Task: estimate the HISS result for substitutional B_Si near the interface of HfO₂ with an Si(001) substrate (in the silicon, 3.1 Å away from interface 1 with HfO₂, top (001) face) (remark: one site in one model; shallow levels aren't counted).
Answer: equilibrium charge state at EF = E_VBM of Si 0.00 e and most stable charge state for a Fermi level at the Si conduction-band edge -1 e

Task: estimate the TASK result for an N vacancy with added F near the interface of Si3N4 on Si(001) (0.3 Å into the amorphous Si3N4 from interface 1) (remark: one site in one model; shallow levels aren't counted; the defect moves or rebonds away from this site; includes a wider rearrangement of the stack; its depth differs with its charge).
Answer: equilibrium charge state at EF = E_VBM of Si 2 e and most stable charge state for a Fermi level at the Si conduction-band edge 0.00 e

Task: estimate the HISS result for an O vacancy near an interface of the HfO₂/SiO₂/Si(110) stack (0.8 Å deep in a-SiO₂ from interface 1 with the top (110) surface of Si, 2-fold Si-coordinated site) (remark: one site in one model; shallow levels aren't counted).
Answer: equilibrium charge state at EF = E_VBM of Si 1 e and most stable charge state for a Fermi level at the Si conduction-band edge 0.00 e

Q: What does HISS give for an O vacancy near the interface of ZrO2/SiO2 on Si(001) (1.7 Å into the amorphous SiO2 from interface 3, the second interface of SiO2 with ZrO2, at a site bonded to 2 Si) (remark: one site in one model; shallow levels aren't counted; includes a wider rearrangement of the stack)?
A: The equilibrium charge state at EF = E_VBM of Si is 2 e and the most stable charge state for a Fermi level at the Si conduction-band edge is 0.00 e.

Task: estimate the HSE06 result for an ordinary bond between two Si atoms with extra N close to where SiO₂ meets the (001) face of silicon (interface model 2) (located in Si, interface 1 at a distance of 1.9 Å) (remark: one site in one model; shallow levels aren't counted; the defect moves or rebonds away from this site; its rebonding leaves an atom further out short of a bond).
Answer: equilibrium charge state at EF = E_VBM of Si 1 e and most stable charge state for a Fermi level at the Si conduction-band edge -1 e

Q: What does TASK give for interstitial H near the Si(001)/Si₄O₅N₂ interface (1.3 Å into the Si from interface 1, bonded to 1 N at charge +1, bonded to 1 Si at charge -1) (remark: one site in one model; shallow levels aren't counted; its depth differs with its charge)?
A: The equilibrium charge state at EF = E_VBM of Si is 1 e and the most stable charge state for a Fermi level at the Si conduction-band edge is -1 e.